Computed values

r2SCAN+rVV10 predicts that a freestanding Hf₀.₅Zr₀.₅O₂ membrane with (101) faces and 8 cation layers, derived from the polar oIII polymorph (Pca2_1) (P ∥ c, alternating Hf/Zr planes, 1 O_ads (peroxo) per face per 37 Å²) (remark: not checked against measurements; it may have no barrier to the lower form; only metastable) has a ⟨q_Bader⟩ of cations in cation layer 7 (numbered from the surface that P points to) of 2.65 e and a ⟨q_Bader⟩ of cations in cation layer 8 (numbered from the surface that P points to) of 2.60 e.
r2SCAN+rVV10 gives a freestanding ZrO₂ membrane with (011) faces and 12 cation layers, derived from the polar oIII polymorph (Pca2_1) (polar axis along c, clean surfaces) (remark: not checked against measurements; it may have no barrier to the lower form; only metastable) a ⟨q_Bader⟩ of cations in cation layer 7 (numbered from the surface that P points to) of 2.68 e, a ⟨q_Bader⟩ of cations in cation layer 8 (numbered from the surface that P points to) of 2.68 e, a ⟨q_Bader⟩ of cations in cation layer 9 (numbered from the surface that P points to) of 2.68 e, a ⟨q_Bader⟩ of cations in cation layer 10 (numbered from the surface that P points to) of 2.68 e, a ⟨q_Bader⟩ of cations in cation layer 11 (numbered from the surface that P points to) of 2.66 e and a ⟨q_Bader⟩ of cations in cation layer 12 (numbered from the surface that P points to) of 2.62 e.